Computed values

compound & symmetry & case & functional & remark & cut-off frequency below which phonon modes account for 50% of the lattice heat conduction [THz] & mean free path below which phonons carry 50% of the heat [nm] \\
\hline
wurtzite AlN & - & point defect P$_{\mathrm{Al}}$, q = -2, P relaxed off-site, no electron–phonon scattering, defect density 1e20 cm⁻³, T = 300 K, relaxation time approximation & PBEsol (partly with r2SCAN force constants) + T-matrix and Boltzmann transport & the same calculation in r2SCAN missed its lab check on dopants that give free carriers; the defect's scattering is probably a little low & 4.9 & 53 \\
4H-SiC & - & point defect Ba$_{\mathrm{Si}}$, 4H, Si(k) site, q = -2, defect concentration 1×10²⁰ cm⁻³, T = 300 K, RTA, free-carrier scattering neglected & HSE06 (partly with r2SCAN force constants) + T-matrix and Boltzmann transport & the same calculation in r2SCAN missed its lab check on dopants that give free carriers; the defect's scattering is probably a little low; from a small supercell, whose images affect the defect strongly & 4.9 & 120 \\
C & Fd-3m & As on C's site, charge +1, no free-carrier scattering, 1e20 defects/cm³, 300 K, relaxation-time approximation & r2SCAN + T-matrix and Boltzmann transport & this method missed its lab check on dopants that give free carriers & 7.1 & 220 \\